First-principles data

Ac2SnTe4Se3 (space group Amm2) was studied in r²SCAN+rVV10, where its net magnetization equals 0.00 μ_B/atom. Within r²SCAN+D4, monoclinic AsSI (space group P2$_1$/c) is found to have a net magnetization of 0.00 μ_B/atom. monoclinic LiF$_2$ (space group C2/m) was studied in r²SCAN+rVV10, where its net magnetization equals 0.00 μ_B/atom. CrB-type TaB was studied in DFT (r2SCAN), where its net magnetization equals 0.00 μ_B/atom. hexagonal Pd$_2$SbPo (space group P$\bar{6}$m2) was studied in DFT (r2SCAN), where its net magnetization equals 0.00 μ_B/atom. Within r²SCAN+rVV10, orthorhombic CsScBrCl$_2$ (space group Cmcm) is found to have a net magnetization of 0.00 μ_B/atom. SnBrF (space group P212121) was studied in r²SCAN+rVV10, where its net magnetization equals 0.00 μ_B/atom. Within DFT (PBEsol), triclinic ordered AgTe$_{0.25}$Se$_{0.75}$S (space group P1) is found to have a net magnetization of 0.00 μ_B/atom. monoclinic Nb$_2$Mo$_2$O$_{11}$ (space group C2/m) was studied in r²SCAN+D4, where its net magnetization equals 0.00 μ_B/atom. Within DFT (r2SCAN), trigonal Tl$_2$HfF$_6$ (space group P$\bar{3}$m1) is found to have a net magnetization of 0.00 μ_B/atom. CaB2C6 (space group P6/mmm) was studied in r²SCAN+rVV10, where its net magnetization equals 0.00 μ_B/atom. Within DFT (r2SCAN), Li3Pd2H5 (space group Immm) is found to have a net magnetization of 0.00 μ_B/atom. Ti3CO (space group Imm2) was studied in DFT (r2SCAN), where its net magnetization equals 0.00 μ_B/atom. Within r²SCAN+rVV10, monoclinic K$_5$Sb$_4$ (space group C2/m) is found to have a net magnetization of 0.00 μ_B/atom. Chevrel phase LuMo$_6$S$_8$ was studied in DFT (r2SCAN), where its net magnetization equals 0.00 μ_B/atom. Within DFT (r2SCAN), rhombohedral K$_2$BeSnSb$_2$ (space group R3m) is found to have a net magnetization of 0.00 μ_B/atom. K2Tl2V2O7 (space group P-3m1) was studied in DFT (r2SCAN), where its net magnetization equals 0.00 μ_B/atom. KTh2Se6 (space group Immm) was studied in r²SCAN+rVV10, where its net magnetization equals 0.00 μ_B/atom. triclinic Ag$_2$InRhF$_8$ (space group P$\bar{1}$) was studied in r²SCAN+rVV10, where its net magnetization equals 0.00 μ_B/atom. Within DFT (r2SCAN), rhombohedral KNi$_4$As$_2$ (space group R$\bar{3}$m) is found to have a net magnetization of 0.00 μ_B/atom. tetragonal Cu$_3$InS$_4$ (space group P$\bar{4}$m2) was studied in DFT (PBEsol), where its net magnetization equals 0.00 μ_B/atom. Within DFT (r2SCAN), OsSbSe (space group P21/c) is found to have a net magnetization of 0.00 μ_B/atom. Within DFT (PBEsol), tetragonal Na$_2$Au (space group I4/mcm) is found to have a net magnetization of 0.00 μ_B/atom. La2Lu5Ru2Rh2 (space group I4/mmm) was studied in DFT (r2SCAN) (remark: the magnetic order is undecided), where its net magnetization equals 0.00 μ_B/atom.